Computed values

orthorhombic SnMg₂S₃(0 1 0) surface [Immm], 13.7 Å thick film
functional: DFT-PBEsol
ionization energy: 4.3 eV

low cristobalite (silicon(IV) oxide), (0 0 1) face, 5.1 Å thick film
functional: HSE06@PBE
ionization energy: 9.0 eV
measured: SiO2 (amorphous): ionisation energy = 9.4 eV

trigonal Al₂NP(11-20) surface [P3m1], 5.2 Å thick film
functional: DFT-PBE
ionization energy: 5.4 eV

monoclinic H₄CdZnO₄ [P2/m], 2D slab, 2L
functional: r2SCAN+rVV10
ionization energy: 4.3 eV